Calculated properties

rev-vdW-DF2//r²SCAN+rVV10 predicts that the reaction Mo(NMe2)4 → Mo(NMe2)3* + NMe2* (with one of the surface's OH pulled off it and onto the Mo in the product's settled form, so that the unit has no bond to the surface; Mo(NMe2)4 = tetrakis(dimethylamido)molybdenum) on amorphous Al2O3 with 7.2×10¹⁴ OH/cm² (slab cell with a surface area of 1.11 nm²) (remark: not checked against measurements; a product has no bond to the surface, and might desorb; one patch of a glass that a learned potential made; other bonds change too; the slab has a lower form) has a ΔE_rxn (separated reactants → adsorbed products, surface annealed) of -0.45 eV.
r²SCAN+rVV10 gives the 180° domain wall on (21-30) in wurtzite ZnS (an IDB* with a kink every 2½ cells, whose step moves those kinks, at +2% biaxial strain across the polar axis) (remark: not checked against measurements; small changes of the gap are unreliable) a theoretical energy band gap (of a single domain, on the supercell's k-mesh) of 2.67 eV, a theoretical energy band gap (with the walls, on the supercell's k-mesh) of 2.66 eV, a VBM shift relative to a single domain of 0.03 eV and a conduction band offset relative to a single domain of 0.02 eV.
HSE06 predicts that a N3≡Si• dangling bond near the Si3N4/Al0.25Ga0.75N polar-face interfaces (5.1 Å into amorphous Si3N4 from interface 2 (N face, (000-1), of Al0.25Ga0.75N)) (remark: one site in one model) has a total spin magnetisation in charge state -1 of 0.00 Bohr magnetons, a nearest-neighbor distance of the Si atom, to N, charge state -1 of 1.768 angstrom and a q_IAO(Si), charge state -1 of 0.68 e.
r²SCAN+rVV10 with HSE06 band edges predicts that La substituting for Al (LaAl) in cubic AlSb (at the chemical-potential limit giving the lowest formation energy, Δμ(La) = -2.54 eV, Δμ(Al) = 0 eV (elemental references)) (remark: not checked against measurements) has a formation energy in the +1 charge state with the Fermi level at the valence band maximum of 2.54 eV, a formation energy in the 0 charge state with the Fermi level at the valence band maximum of 2.59 eV, a formation energy in the -1 charge state with the Fermi level at the valence band maximum of 4.47 eV, a formation energy in the -2 charge state with the Fermi level at the valence band maximum of 6.59 eV and a defect formation energy E^f for a mid-gap Fermi level of 2.59 eV.
HSE06-D3(BJ)//r²SCAN+rVV10 with a CCSD(T) cluster correction gives the etch step (*Si)SiH2Cl → *SiCl + SiH2(g) (SiH2 leaving) on H-covered Si(111) with one adatom bound to each topmost Si (1.15 nm² slab model) (remark: r2SCAN+rVV10 missed its lab check on desorption) a reaction energy to separated products of 2.78 eV.
LDA gives perovskite-phase CaGeO3 (monodomain Pnma crystal, T = 0 K, strain clamped at the stress-free state, pseudocubic axes with a ≤ b ≤ c) (remark: not checked against measurements) an effective dielectric constant along the a axis over a ±1 MV/cm field range of 17.9, a ΔP_a at E = 1 MV/cm of 1.49 μC cm⁻² and an energy storage density at 1 MV/cm along the a axis of 0.75 J/cm³.
r²SCAN+rVV10 predicts that a free-standing (011) film of 8 cation layers cut from polar orthorhombic (Pca21) HfO2 (polar axis c, 1×2 cell, with 1 × (F⁻ added on the positive face and O replaced by F on the negative face) per 74 Å² cell) (remark: not checked against measurements; includes the effect of the field from its faces' net charge; rough, as the bare film leaves this phase) has a surface charge-pair formation energy E_f with respect to the clean film (per pair, HF in, H2O out, favorable if negative) of -1.355 eV.
r²SCAN+rVV10 gives Hf(OMe)4 adsorbed on W(110), with half a layer of O in threefold hollows (2×1) (coverage 0.88 per nm², intact) an E_def,surf of 0.73 eV, an adsorbate strain energy (distortion/interaction analysis) of 2.29 eV, an adsorbate-surface interaction energy E_int at the adsorbed geometry of -5.61 eV and an E_ads,nl (nonlocal dispersion part of the adsorption energy) of -0.99 eV.
ωB97M-V//ωB97X-D3(BJ) predicts that the gas-phase dissociative electron attachment e⁻ + B(OEt)3 → B(OEt)2 + OEt⁻ (remark: not checked against measurements) has a thermochemical threshold at 0 K of 4.26 eV.
RPBE gives fluorite-type Al2Au (remark: not checked against measurements) a ballistic conductance per unit area across the (001) plane of 0.729 ×10¹⁵ S/m², a ballistic conductance per unit area across the (110) plane of 0.702 ×10¹⁵ S/m², a ballistic conductance per unit area across the (111) plane of 0.743 ×10¹⁵ S/m² and a ballistic conductance per area, mean over all planes of 0.726 ×10¹⁵ S/m².
r²SCAN+rVV10 predicts that a surface Si atom (bonded to 4 Ni and Si, and to Cl of the adsorbate; 0.1 Å below the adsorbate-free surface's top heavy atom) beside intact adsorbed SiCl4 on clean (010) face of orthorhombic NiSi (Pnma, shortest axis b) (surface concentration Γ = 0.89 nm⁻²) (remark: the thin slab distorts; the surface is metastable, as it has a lower form; at best metastable, as a reacted form is lower) has a shortest Si–Ni bond of 2.25 angstrom, a maximum bond distance r_max(Si–Ni) of 2.39 angstrom, an internuclear distance of the silicon-silicon bond of 2.41 angstrom and a Si–Cl(ads) bond length of 2.36 angstrom.
RPBE//r²SCAN+rVV10 predicts that the removal of one surface atom as CuI(g) on initially bare Cu(111), after adsorbing 13.7 I per nm² (0.66 nm² cell) (remark: not checked against measurements; a rebuilt layer, which a real surface needn't reach; an upper bound; r2SCAN+rVV10's magnetism here may be an artefact) has a minimum removal energy over the sites sampled, any ligands coming from the surface of 2.08 eV.
transition-state theory on optB88-vdW//r²SCAN+rVV10 predicts that the reaction N-H* + Ru(EtCp)2 → N-Ru(EtCp)* + EtCpH (Ru(EtCp)2 = bis(ethylcyclopentadienyl)ruthenium) at a full inhibitor layer of acetylacetone (enol) (bound by Hacac + NH2* → C5H7O2* + NH3; 3.4 per nm²) on amorphous Si3N4 surface with 4.3 NH2 nm⁻² and 4.3 NH nm⁻² (1.16 nm² supercell, gas pressure 10 Pa) (remark: not checked against measurements; from a constrained structure, not a true saddle; its edge-sharing tetrahedra may be unusually reactive; one patch of a glass that a learned potential made; the final products' energy is unknown; the slab has a lower form; with estimated vibrations) has a log10 of the net rate per site in s⁻¹ at 150 °C, ignoring competing reactions of -65.5, a log10 of the net rate per site in s⁻¹ at 250 °C, ignoring competing reactions of -53.2 and a log10 of the net rate per site in s⁻¹ at 350 °C, ignoring competing reactions of -44.9.
r²SCAN on HSE06 geometries predicts that N substituting for O (NO) in B4 ZnO (charge 0, spin 1/2, about Cs symmetry, nucleus: O with 4 Zn at 1.96 to 1.98 Å, 3.27 Å from the atom with the most spin, mean of 2 alike) (remark: its structure isn't quite that of the measured centre) has a quadrupolar coupling constant χ of oxygen-17 of -0.29 MHz and a net spin within the atom's Voronoi cell of 0.004 electrons.
ωB97M-V//r²SCAN+rVV10 gives the reaction Ni(dmae)* + Cl* + Hdmae(g) → Ni(dmae)2* + HCl(g) (dmae = 2-dimethylaminoethoxide) at a top Ni atom (originally bonded to 5 Cl) on NiCl2(10-14) (A = 1.44 nm² per surface cell) (remark: not checked against measurements) a reaction energy of ligand uptake of -0.45 eV.
rev-vdW-DF2 predicts that the surface step Al(CH3)2Cl* + RhF6* → Al(CH3)2ClF* + RhF5* on the Al/Rh-terminated (110) face of RhAl (remark: this method missed its lab check; no saddle, as the path falls straight to the products; further bonds break past the saddle; the top lies below the separated reactants or products) has a proposed-path barrier height with the reactants adsorbed far apart as the zero of energy of -1.29 eV.
DD-RSH-CAM predicts that interstitial Au in α-quartz SiO2 in P3221 (remark: a lower state may be missing; the carriers may be the host's own; a charge may not be stable; this method missed its lab check) has a most positive stable charge state of 3 e.
r²SCAN gives an O atom (neighbours In at 2.12 Å (which has 6 O), In at 2.13 Å (6 O), In at 2.14 Å (4 O); 2.59 Å from the defect) at interstitial H (charge -1; as H on metal; nearest metals In at 1.8 Å, Ga at 1.9 Å, In at 2.8 Å, In at 3.0 Å and In at 3.2 Å) in amorphous In-Ga-Zn-O (In:Ga:Zn = 3:1:1) (remark: not checked against measurements; a learned potential made the glass; usually not the lowest form at this charge; without the cell's charged background, about 0.2 eV higher per unit of positive charge; with the core hole its sign may differ) an initial-state ΔBE(O 1s) vs. the O mean in the defect-free film of -0.55 eV and a change in the atom's initial-state O 1s binding energy on introducing the defect of -0.30 eV.
r²SCAN + Boltzmann transport with a constant mean free path gives Pt3Ta in Pmmn (r²SCAN meta-GGA geometry, axes labelled b, c, a from longest to shortest) (remark: not checked against measurements) a transverse ordinary magnetoresistance Δρ/ρ_0 (three-axis mean, B × mean free path = 100 T·nm) of 1.3 %, a transverse ordinary magnetoresistance Δρ/ρ_0 (three-axis mean, B × mean free path = 1000 T·nm) of 37 %, a longitudinal orbital magnetoresistance Δρ/ρ at Bℓ = 100 T nm, averaged over three axes of 0.55 % and a longitudinal orbital magnetoresistance Δρ/ρ at Bℓ = 1000 T nm, averaged over three axes of 12 %.
HSE06 gives Ta on Al's site in α-AlF3 in R-3c a photoluminescence linewidth at 300 K for recombination of a conduction-band electron with the defect in charge state +2 of 0.90 eV.
LAK on r²SCAN geometries gives an O atom (bonded to 3 Ga; to 1 In and 3 Ga without the defect; 3.47 Å from the defect) at interstitial H (charge +1; as a hydroxyl; nearest metals Ga at 2.3 Å, Ga at 2.4 Å, Ga at 2.5 Å, Ga at 2.8 Å and Ga at 3.4 Å) in amorphous In-Ga mixed oxide with a molar In-to-Ga ratio of 1:5 (remark: such values missed their lab check; a learned potential made the glass; includes a lasting rearrangement of the glass; the sign means little, as η is near 1) a ¹⁷O C_Q of -1.97 MHz.
r²SCAN with semicore states predicts that an O atom (bonded to 4 Zn at 1.94 to 1.97 Å) in amorphous In-Ga-Zn-O (In:Ga:Zn = 2:1:3) (sample 1, generated by quenching, no defect introduced) (remark: such values missed their lab check; a learned potential made the glass) has a ¹⁷O C_Q of -1.68 MHz.
transition-state theory with Eckart tunneling on ωB97M-V//ωB97X-D3(BJ) gives CuCl + NH3 → CuH(NH2)Cl (gas phase, oxidative addition) (remark: this method missed its lab check on rates; needs a change of spin, so may be far slower; may be far slower at low pressure; the pair may be trapped as a complex; a path in another spin may be far faster) a log10 reaction probability per collision (100 °C, triplet channel, high-pressure limit) of -40.9, a log10 reaction probability per collision (200 °C, triplet channel, high-pressure limit) of -33.0, a log10 reaction probability per collision (300 °C, triplet channel, high-pressure limit) of -27.8 and a log10 reaction probability per collision (400 °C, triplet channel, high-pressure limit) of -24.0.
r²SCAN gives the complex formed by Al substituting for Y and H at an interstitial site (Al_Y–H_i) in cubic Y2O3 (charge +1, C1 symmetry, local vibrational mode: the highest of 6, mainly a stretch of O-H) (remark: the structure may be metastable in r2SCAN; rough, as the stretch pulls hard on its neighbours) a H→D isotope shift of the defect's harmonic vibrational frequency of -889.9 cm-1, a harmonic isotopic frequency ratio ω_H/ω_D (D substituted for the H atom of the defect) of 1.371 and a ¹⁶O → ¹⁸O isotope shift of the harmonic frequency for an O atom 0.98 Å from the defect H atom of -11.6 cm-1.
a collision-limit estimate on ωB97M(2)//PBE0-D3(BJ) predicts that the gas-phase reaction LaCp2(OH) → LaCp2 + OH (remark: not checked against measurements) has an upper-limit estimate of log10(k_∞ / s⁻¹) at T = 200 °C of -40.9, an upper-limit estimate of log10(k_∞ / s⁻¹) at T = 300 °C of -30.9 and an upper-limit estimate of log10(k_∞ / s⁻¹) at T = 400 °C of -23.9.
r²SCAN+rVV10 predicts that a C atom (bonded to 3 H and C, and to Ru of the surface) of intact adsorbed acetylacetone (enol) on clean (110) surface of RuAl (surface concentration Γ = 1.00 nm⁻²) has a shortest C–H bond of 1.09 angstrom, a maximum bond distance r_max(C–H) of 1.20 angstrom, an internuclear distance of the carbon-carbon bond of 1.48 angstrom, a r(C_ads–Ru_surf) of 2.38 angstrom and a Δz above the uppermost heavy atom of the adsorbate-free surface of 2.6 angstrom.
harmonic transition-state theory on rev-vdW-DF2 predicts that the reaction CHCHCHCHC(CH)O* + O* → CHCHCHCHC(C)O* + OH* on Ir(211) (remark: this method missed its lab check on barriers) has a base-10 logarithm of the per-site forward rate constant in s⁻¹ at 200 °C and unit coverages of -2.2, a base-10 logarithm of the per-site forward rate constant in s⁻¹ at 300 °C and unit coverages of 0.5, a base-10 logarithm of the per-site forward rate constant in s⁻¹ at 400 °C and unit coverages of 2.4 and a log10 of the reverse reaction rate per site in s⁻¹ at unit coverages and 300 °C of 0.5.
r²SCAN gives As substituting for Ga at an extrinsic stacking fault (ESF) on (0001) in GaN in P63mc (charge state 0) (remark: not checked against measurements; a lower structure may be missing) a ΔE_seg (site adjacent to the fault plane, nearest position, negative = segregation favored) of 0.095 eV, a minimum segregation energy among sites near the fault, negative if attractive of -0.082 eV and a change in fault energy per 1% of sites, estimated for a dilute random solid solution of 0.7 mJ/m².
r²SCAN+rVV10//rev-vdW-DF2 predicts that direct dissociation of CH* to adsorbed C and adsorbed H over Ru(10-11) (remark: the same calculation in rev-vdW-DF2 missed its lab check) has a forward activation barrier from the adsorbed reactant of 0.88 eV.
HSE06 predicts that wurtzite ZnO with Mg on 8.33% of the cation sites (stress-free, one quasi-random Zn44Mg4O48 cell) (remark: not checked against measurements) has an ε_11^S (static, ⊥ c) of 7.83 and an ε_33^S (static) of 8.78.
LDA gives wurtzite AlN with Zn on 4.17% of the cation sites and Zr on 4.17% of the cation sites (stress-free, one quasi-random Al44Zn2Zr2N48 cell, single domain) (remark: not checked against measurements) an elastic constant C11 of 372 GPa, an elastic constant C12 of 146 GPa, an elastic constant C13 of 119 GPa, an elastic constant C33 of 338 GPa and an elastic constant C44 of 107 GPa.
transition-state theory on r²SCAN+rVV10 gives the reaction SiHCl3(g) → SiHCl2* + Cl* (dissociative adsorption; the two halves go to the two atoms of one dimer) at whichever two nearby dimer atoms give the lowest path (bare Ge and bare Ge) on clean Si(001)-2×1 with its outermost two layers replaced by Ge (lateral cell area of 2.36 nm²) (remark: this method missed its lab check on barriers) a common logarithm of the rate constant in s⁻¹ for the adsorbed reactant to cross the barrier at 800 °C of 9.8 and a common logarithm of the rate constant in s⁻¹ for the adsorbed reactant to cross the barrier at 1000 °C of 10.1.